compound	symmetry	functional	shear modulus (Hill average) [GPa]	Young's modulus (Hill average) [GPa]	Poisson's ratio (Hill average)	longitudinal speed of sound in a polycrystal [km/s]	transverse speed of sound in a polycrystal [km/s]	elastic Debye temperature [K]
Nb3W2Mo2	Fmm2	PET-OMat-S (machine-learned potential)	74.41	200.6	0.348	5.210	2.516	328.0